Calculated properties

r2SCAN+rVV10 predicts that an m-ZrO$_2$ (001) slab in vacuum (P21/c, 6 cation layers) (2×1 lateral cell (54 Å²), no adsorbates, 1 substitutional Y at Zr sites and 1 H_i, dopants in cation layer 1 from the surface) (remark: not checked against measurements; the k-mesh can miss a band edge) has an ionisation energy (face near the dopants) of 6.88 eV, an ionisation energy (far face) of 8.11 eV, an electron affinity (face near the dopants) of 2.63 eV, an electron affinity (far face) of 3.86 eV and a computed band gap (counting any surface states) of 4.2 eV.
r2SCAN gives an O atom (neighbours Ga at 1.84 Å (which has 4 O), Zn at 1.94 Å (3 O), In at 2.19 Å (5 O), In at 2.50 Å (5 O); H at 2.25 Å; 2.25 Å from the defect) at an O vacancy holding one H (charge -1; as H on metal; the missing O was bonded to 2 In and 1 Zn; nearest metals In at 1.8 Å, In at 1.9 Å, Zn at 2.2 Å, Ga at 3.3 Å and Zn at 3.5 Å) in a-InGaZnO$_4$ (cooling rate 3 K/ps) (remark: not checked against measurements; a learned potential made the glass; it may ionize in a larger cell; metals trap two of the electrons, and in HSE06 such forms are almost never as stable as charge +1; without the cell's charged background, about 0.2 eV higher per unit of positive charge; with the core hole its sign may differ) an initial-state O 1s binding-energy shift (relative to its element's mean in the defect-free film) of -0.07 eV and an initial-state O 1s binding-energy shift (relative to the same atom without the defect) of -0.50 eV.
r2SCAN predicts that a complex of lanthanum on the hafnium site and silicon on the hafnium site (La$_{Hf}$–Si$_{Hf}$) in zircon-type hafnium(IV) silicate (charge -1, atom: O with 2 Si at 1.66 to 1.77 Å and 1 La at 2.50 Å, 1.8 Å from the defect) has a Bader charge of O (ground state) of -1.60 e and a change in the Bader charge of O (from the perfect crystal) of -0.12 e.
HSE06 ΔSCF on r2SCAN+rVV10 geometries predicts that an F atom (bonded to Mo, and to Hf of the surface; accepting an H bond from O; F-Mo 2.01 Å, F-surface Hf 2.40 Å) of intact adsorbed MoF6 on ($\bar{1}$11) face of monoclinic-phase HfO$_2$ hydroxylated to 2.3 terminal and 2.3 bridging OH nm⁻² with 2.3 coadsorbed H$_2$O nm⁻² (coverage 0.76 × 10¹⁴ cm⁻²) (remark: its lab check passed, but had no case like this; a bond of the surface opens) has a core-level F 1s binding energy (from the vacuum level of the adsorbate-free surface, calibrated to one measured line) of 690.08 eV.
r2SCAN predicts that the lithium interstitial (Li$_{i}$) in monoclinic gallium sesquioxide (charge +1, Cs symmetry, local vibrational mode: the only one, mainly a stretch of O-Li) (remark: its lab check passed, but had no case like this) has a harmonic wavenumber of 870 cm-1, a harmonic wavenumber (⁶Li in place of ⁷Li at the defect's Li) of 926 cm-1 and a harmonic wavenumber (¹⁸O in place of ¹⁶O at an O 1.74 Å from the defect's Li) of 863 cm-1.
r2SCAN predicts that B on C's site next to Cl on C's site in 4H-SiC (space group P63mc) (4H polytype, charge -1, C1 symmetry, local vibrational mode: the only one, mainly a stretch of Si-B) (remark: may lie within the host's longitudinal optical band) has a share of the mode's kinetic energy (on the defect's B) of 0.61, a share of the mode's kinetic energy (on a Si 1.85 Å from the defect's B) of 0.13 and an angle of the motion from the c axis (for the defect's B) of 29 degrees.
LAK on r2SCAN geometries gives a Ga atom (bonded to 5 O at 1.86 to 2.01 Å) in amorphous Ga-Zn oxide (Ga:Zn = 1:5) (defect-free, quenched sample 6) (remark: such values missed their lab check; a learned potential made the glass) a quadrupole coupling C_Q of ⁷¹Ga of 3.8 MHz.
binary-encounter-Bethe (BEB) theory on G0W0 levels//ωB97X-D3(BJ) gives gaseous CoCl2(PH3) (name: dichloro(phosphine)cobalt) (remark: not checked against measurements) an electron-impact ionization rate coefficient (Maxwellian electrons, kT = 2 eV) of 3.4e-16 m³/s, an electron-impact ionization rate coefficient (Maxwellian electrons, kT = 3 eV) of 2.9e-15 m³/s, an electron-impact ionization rate coefficient (Maxwellian electrons, kT = 5 eV) of 1.9e-14 m³/s and an electron-impact ionization rate coefficient (Maxwellian electrons, kT = 10 eV) of 1e-13 m³/s.
optB88-vdW//rev-vdW-DF2 gives Si$_2$H$_6$ on NbSi$_2$(10$\bar{1}$2) with Si termination and an F precoverage of 16.3 per nm² (supercell area of 1.53 nm²) (remark: the same calculation in rev-vdW-DF2 missed its lab check on clean surfaces; the surface itself rearranges; it may split as it lands; an adsorbed state may be short-lived; the layer has a lower arrangement that the search missed; may include a further rebuilding of the surface; it binds differently on the clean surface) a change in adsorption energy from the clean surface (positive if weaker) of 0.37 eV.
RPBE-D3//r2SCAN+rVV10 gives O$_3$ on α-cristobalite SiO$_2$(101) with 4.9 NH$_2$/nm² (undissociated, 0.61 molecules/nm²) (remark: not checked against measurements; the surface is metastable, as it has a lower form; at best metastable, as a reacted form is lower in r2SCAN+rVV10) an adsorption energy (negative if bound) of -0.33 eV.
RPBE on r2SCAN geometries predicts that substitutional yttrium on an titanium site in a-Ti$_{42}$Si$_8$N$_{50}$ (average over sites) (remark: not checked against measurements; a learned potential made the glass; some hops differ from the host atom's; other atoms move most in some hops; sites were chosen for an easy hop of the host's atom) has an activation energy of the vacancy hop relative to Ti's own (barrier difference less binding) of -0.70 eV.
RPBE//rev-vdW-DF2 gives HCOO on CH$_2$CHCH$_2$/Ru(0001) at a precoverage of 2.9 CH$_2$CHCH$_2$/nm² (supercell area of 1.02 nm²) (remark: the same calculation in rev-vdW-DF2 missed its lab check on clean surfaces) a formation energy (against H2O(g), CH4(g) and H2(g)) of 1.56 eV and a change in adsorption energy from the clean surface (positive if weaker) of -0.01 eV.
PBEsol on r2SCAN geometries gives magnesium interstitial migration in tungsten mononitride (space group Pm$\bar{3}$m) (remark: not checked against measurements; a structure wasn't relaxed in its final electronic state) a migration barrier (in all three dimensions) of 7.74 eV and a solution energy at the highest saddle (against bulk Mg) of 6.61 eV.
r2SCAN predicts that B on Mg's site next to F on O's site in MgO (space group Fm-3m) (charge +2, Cs symmetry, local vibrational mode: the 4th highest of 4) has a share of the mode's kinetic energy (on the defect's B) of 0.58, a share of the mode's kinetic energy (on an O 1.40 Å from the defect's B) of 0.08, a share of the mode's kinetic energy (on an O 1.41 Å from the defect's B, the higher in share of 2 such) of 0.08, a share of the mode's kinetic energy (on an O 1.41 Å from the defect's B, the lower in share of 2 such) of 0.08 and an angle of the motion from a ⟨111⟩ direction (for the defect's B) of 2 degrees.
HISS gives substitutional F on the O site in amorphous Ga-Zn-O (Ga:Zn = 1:1) (in place of an O atom that had two Ga neighbors at 1.80 and 1.83 Å and one Zn neighbor at 1.95 Å) (remark: a learned potential made the glass; not checked against measurements; one site in one model) a Fermi level, counted upwards from the conduction band minimum, at which the ion takes two electrons and parts into a neutral O vacancy and a distant ion (charge +1) of -0.17 eV.
ωB97X-D3(BJ) gives gaseous Al(CH3CH(CH3)O)(CH3)F a dipole moment of 0.85 D.